First-principles data

Formula & Symmetry & Functional & Distance to the next valence band of its spin [eV] \\
\hline
cubic lanthanum chromite & - & r2SCAN+U & 0.00 \\
Ra2CrPaO6 & Fm-3m & r2SCAN+U & 0.25 \\